First-principles data

At the PBEsol on HSE06 geometries level, As on Si's site in β-Si3N4 (P63/m) (charge 0, spin 1/2, about Cs symmetry, nucleus: Si with 4 N at 1.72 to 1.74 Å, 5.87 Å from the atom with the most spin, mean of 2 alike) (remark: this charge is never the stable one; the isotropic part lacks core polarization) shows a ²⁹Si a$_{iso}$ of -13.3 MHz and a ²⁹Si anisotropic hyperfine parameter b (with A∥ = a + 2b) of -0.73 MHz. At the CCSD(T) with measured sublimation enthalpies level, the reaction Ru(cymene)(tmm)(g) + 14 NH3(g) → Ru(s) + 14 HCN(g) + 24 H2(g) (cymene: p-cymene, tmm: trimethylenemethane) shows an enthalpy of reaction at 298 K of 24.14 eV.